Calculated properties

Crystal & System & Method & Remark & Result \\
\hline
freestanding (110)-oriented monoclinic ZrO$_2$ (P21/c) thin film with a thickness of 8 cation layers & biaxially strained by +1.5%, no adsorbates & r²SCAN+rVV10 & not checked against measurements; the k-mesh can miss a band edge & energy from the valence band maximum to the vacuum level (average of both surfaces) 6.12 eV; mean electron affinity of the two faces 1.91 eV; calculated electronic band gap (counting any surface states) 4.21 eV \\
a free-standing (100) film of 6 cation layers cut from polar orthorhombic (Pca21) HfO2 & polar axis c, with 2 HCl taken up on each face per 25 Å² cell & HSE06 on r²SCAN+rVV10 geometries & not checked against measurements; sensitive to the arrangement of H; the k-mesh can miss a band edge & energy from the valence band maximum to the vacuum level (average of both surfaces) 8.54 eV; mean electron affinity of the two faces 3.44 eV; calculated electronic band gap (counting any surface states) 5.10 eV \\
a free-standing (111) film of 5 cation layers cut from monoclinic (P21/c) Hf0.5Zr0.5O2 & Hf and Zr in alternate planes, with 1 HCl taken up on each face per 49 Å² cell & r²SCAN+rVV10 & the same calculation in HSE06 missed its lab check; sensitive to the arrangement of H; the k-mesh can miss a band edge & ionization energy (IE) from the bulk VBM to the higher of the two faces' vacuum levels 8.11 eV; ionisation potential from the bulk valence band maximum at the lower-vacuum-level face 8.08 eV \\
freestanding anatase (I41/amd) TiO$_2$ (101) slab with 4 cation layers & 2 by 1 cell, top and bottom faces each with 2 × (peroxidic O added) per 39 Å² cell & r²SCAN+rVV10 & the same calculation in HSE06 missed its lab check; the k-mesh can miss a band edge & ionization energy from the bulk VBM averaged over both surfaces 7.69 eV \\